Calculated properties

Crystal	Space group	Functional	Bulk modulus B [GPa]	lab value
wurtzite CdSe	P63mc	vdW-DF3-opt2	49	bulk modulus = 53 GPa